formula; symmetry; method; energy of formation [eV/atom]
Lu(OH)₃; Cc, No. 9; DFT (r2SCAN); -2.06
BaOs₂Ge₂; I4/mmm, No. 139; DFT (r2SCAN); -0.21
La₂MnCo₃; R-3m, No. 166; DFT-PBE; 0.00
LaGd2Au2In; P-3m1; DFT (r2SCAN); -0.75
MnNiH; P4/mmm, No. 123; DFT (r2SCAN); -0.14
LiCa2GdS4; I4/mmm; DFT (r2SCAN); -2.26
ordered Ta₀.₅Nb₀.₅Te₂; P-3m1, No. 164; r2SCAN+D4; -0.46
Sc₄CoC₂O; Pmma, No. 51; DFT (r2SCAN); -1.20